Crystal & Symmetry & Case & Functional & Strain energy per atom [meV atom⁻¹] & Mean biaxial stress (tension positive) [GPa] \\
\hline
RbSc2Cl7 & Cmmm, #65 & biaxial ε_∥ = -3%, (001) plane & r²SCAN+D3(BJ) & 17.07 & -3.755 \\